VAlAs₂I₂ (Amm2, #38) (-3% axial strain in the [100] direction) was studied in LDA, where its magnetic moment equals 0.0 Bohr magnetons per atom.
Within PBE0@PBE, SnGeSi2O8 (C2) is found to have a theoretical minimum direct energy gap of 6.119 eV.
AlIn₂YO₆ (R3, #146) was studied in PBEsol, where its average electron effective mass equals 0.30 m₀.
A two-dimensional structure of ZnSnSSe was studied in LDA (remark: doubtful), where its E_vac − E_VBM equals 5.0 eV.
Within SCAN, Ta₂CN (Pmmm, #47) is found to have an electronic DOS in a window of about ±0.4 eV centered on the Fermi energy of 0.350 states/eV per atom.
Within LDA, zincblende BiGa (F4̄3m, #216) is found to have a volume per atom of 31 Å³ per atom.
Within MACE-MPA-0+D3(BJ) (machine-learned potential), AlScN₂ (C2/m, #12) ((010) plane strained biaxially by +0.8%) is found to have a total energy per atom referenced to zero strain of 1.975 meV per atom and a direction-averaged in-plane stress σip (positive for tension) of 3.967 GPa.
orthorhombic TiLa₂O₅ was studied in r²SCAN, where its maximum first-shell Ti–neighbour separation r_max equals 2.025 Å.